First-principles data

Q: What does HSE06 hybrid DFT give for the (100) surface plane of FeRuSi (Cmcm) (7.6-Å-thick slab) (remark: doubtful)?
A: The electron work function is 5.1 eV.

Task: estimate the r2SCAN+rVV10 result for the (10-10) surface plane of AlNb2V3 (P63/mmc) (8.4-Å-thick slab).
Answer: electron work function 4.1 eV

Task: estimate the BLYP result for the (100) surface plane of Au4Pd3Sc2 (C2/m) (8.6-Å-thick slab).
Answer: electron work function 3.0 eV

Q: What does DFT (PBEsol) give for the (010) surface of CrAs2 (Cmc21) (11.3 Å film)?
A: The electron work function is 4.9 eV.